Task: estimate the LAK on r²SCAN geometries result for an O atom (bonded to 2 In and 1 Ga; 2.82 Å from the defect) at an O vacancy holding one H (charge -1; as H on metal; the missing O was bonded to 1 Ga and 2 Zn; nearest metals Ga at 1.8 Å, Zn at 2.0 Å, Zn at 2.7 Å, Ga at 3.0 Å and Ga at 3.3 Å) in a-InGaZnO4 cooled at a rate of 3 × 10¹² K/s (remark: such values missed their lab check; a learned potential made the glass; metals trap two of the electrons, and in HSE06 such forms are almost never as stable as charge +1; includes a lasting rearrangement of the glass).
Answer: ¹⁷O C_Q 5.13 MHz

Q: What does optB88-vdW//rev-vdW-DF2 give for the RhCl3* + Zn* → RhCl2* + ZnCl* step on the (111) surface of Rh (remark: this method puts whole depositions too far uphill)?
A: The surface reaction energy ΔE, each adsorbate in its own cell is -0.09 eV.

Q: What does transition-state theory on optB88-vdW//r²SCAN+rVV10 give for the reaction O-H* + HfCp(NMe2)3 → O-Hf(C5H5)(NMe2)2* + HNMe2 (HfCp(NMe2)3 = (cyclopentadienyl)tris(dimethylamido)hafnium) at a full inhibitor layer of trimethoxy(phenyl)silane (bound by SiPh(OMe)3 + H* → SiC8H11O2* + CH4O; 2.1 per nm²), less one molecule per cell, on a-SiO2 (4.1 OH/nm²) (cell footprint 1.45 nm², gas pressure set to 10 Pa) (remark: not checked against measurements; one patch of a glass that a learned potential made; the reference layer relaxed to a lower form; the slab has a lower form; with estimated vibrations)?
A: The Arrhenius activation energy referenced to the adsorbed state at 250 °C is 0.25 eV, the log10(k/s⁻¹) from the adsorbed state at 250 °C is 9.6, the log10(k_−1/s⁻¹) for the reverse step at 250 °C is 8.5 and the log10 of the reaction probability at 250 °C is 0.0.

Q: What does r²SCAN ΔSCF give for a Zn atom (neighbours O at 1.94, 1.97 and 2.03 Å; H at 1.67 Å; nearest metal Zn at 2.78 Å; 1.67 Å from the defect) at an O vacancy holding two H (charge +2; as one H on metal and a hydroxyl; the missing O was bonded to 4 Zn; nearest metals Zn at 2.0 Å, Zn at 2.3 Å, Zn at 2.3 Å, Zn at 2.3 Å and Zn at 3.5 Å) in non-crystalline In–Ga–Zn oxide with [In]:[Ga]:[Zn] = 1:1:4 (remark: not checked against measurements; a learned potential made the glass; without the cell's charged background, about 0.2 eV higher per unit of positive charge)?
A: The Zn 2p XPS binding energy shift vs. the mean over Zn atoms in the defect-free film is 0.28 eV.

Q: What does DFT (r2SCAN) give for a free-standing 1.9 nm thick (110) film of RuAl (Pm-3m) (9 atomic layers, with 7.9 O atoms/nm² adsorbed in an ordered layer on the top face) (remark: this method missed its lab check on elements' work functions; magnetic here, unlike the bulk, perhaps spuriously)?
A: The average work function of the top and bottom surfaces is 5.29 eV.

Task: estimate the transition-state theory on r²SCAN+rVV10 result for Mo(CO)6 adsorbed on a full inhibitor layer of trichloro(propyl)silane (bound by Si(nPr)Cl3 + H* → SiC3H7Cl2* + HCl; 2.7 per nm²), less one molecule per cell, on a-Al2O3 (7.2 OH/nm²) (A = 1.11 nm² per cell) (remark: not checked against measurements; one patch of a glass that a learned potential made; the slab has a lower form; with estimated vibrations).
Answer: activation energy for molecular desorption from the Arrhenius equation at 250 °C 0.71 eV, log10 of the pre-exponential factor for molecular desorption in s⁻¹ at 250 °C 16.4, decadic logarithm of the molecular desorption rate constant in s⁻¹ at 150 °C 7.9, decadic logarithm of the molecular desorption rate constant in s⁻¹ at 250 °C 9.6 and decadic logarithm of the molecular desorption rate constant in s⁻¹ at 350 °C 10.7

Q: What does r²SCAN+rVV10//rev-vdW-DF2 give for SiF2I* → SiF2* + I* on the Si-terminated TaSi2(10-12) surface (remark: not checked against measurements; the surface itself rearranges)?
A: The surface reaction energy ΔE, each adsorbate in its own cell is -0.33 eV.

Q: What does harmonic transition-state theory on optB88-vdW//rev-vdW-DF2 give for the splitting of surface-bound AlH3(N(CH3)3) into surface-bound AlH3 and N(CH3)3 fragments on the (0001) face of ruthenium (remark: the same calculation in rev-vdW-DF2 missed its lab check on barriers; it probably has a faster way to split)?
A: The base-10 logarithm of the forward reaction rate constant in s⁻¹ at 200 °C is 1.1, the base-10 logarithm of the forward reaction rate constant in s⁻¹ at 300 °C is 3.3, the base-10 logarithm of the forward reaction rate constant in s⁻¹ at 400 °C is 4.9, the lg(k_rev/s⁻¹) at 300 °C, site-normalised, unit coverages is 7.3 and the log10 of the reactive sticking coefficient at 300 °C is 0.0.

Q: What does harmonic transition-state theory on r²SCAN+rVV10//rev-vdW-DF2 give for the reaction Al(CH3CH(CH2)CH3)2(N(CH3)2)* → Al(CH3CH(CH2)CH3)2* + N(CH3)2* on Al-terminated Al3Ti(110) (remark: the same calculation in rev-vdW-DF2 missed its lab check on barriers)?
A: The base-10 logarithm of the forward reaction rate constant in s⁻¹ at 200 °C is 4.5, the base-10 logarithm of the forward reaction rate constant in s⁻¹ at 300 °C is 6.1, the base-10 logarithm of the forward reaction rate constant in s⁻¹ at 400 °C is 7.2, the lg(k_rev/s⁻¹) at 300 °C, site-normalised, unit coverages is 4.6 and the log10 of the reactive sticking coefficient at 300 °C is 0.0.

Task: estimate the RPBE result for the Σ = 33 (225) symmetric tilt boundary about the [1-10] axis in fcc Ag (remark: the same calculation in r2SCAN missed its lab check; a lower structure may exist; may depend on the cell's size).
Answer: GB energy 0.309 J m-2

Task: estimate the HSE06 (partly with r²SCAN force constants) + T-matrix and Boltzmann transport result for an O-for-P substitution in zinc-blende indium phosphide (F-43m, no. 216) (zero net charge, N↑ − N↓ = 1) (remark: the same calculation in r2SCAN missed its lab check; leaves out scattering by the defect's spin or reorientation).
Answer: κ_lat(300 K) at a defect concentration of 1×10¹⁷ cm⁻³ 71.7 W/(m·K), lattice thermal conductivity at 300 K for a defect concentration of 1 × 10¹⁸ cm⁻³ 71.2 W/(m·K), phonon thermal conductivity at 300 K and a defect density of 1 × 10¹⁹ cm⁻³ 67.3 W/(m·K), lattice thermal conductivity at 300 K for a defect concentration of 1 × 10²⁰ cm⁻³ 47.7 W/(m·K) and κ_lat(300 K) at a defect concentration of 1×10²¹ cm⁻³ 22.3 W/(m·K)

Task: estimate the DFT (r2SCAN) result for the polar Pca2₁ phase of ZrO2 with 6.25 cat.% Sc and compensating vacancies on 1.56% of O sites ((001)-oriented film at 0% epitaxial strain, biaxial, one Zr30Sc2O63 special quasirandom structure, uniform switching through the t-phase) (remark: not checked against measurements).
Answer: ΔEsw (switching barrier) 32.2 meV per formula unit, energy offset of the reversed-polarization state from the starting state, without dopant migration 4.5 meV per formula unit and half the switched polarization along c 47.8 μC/cm²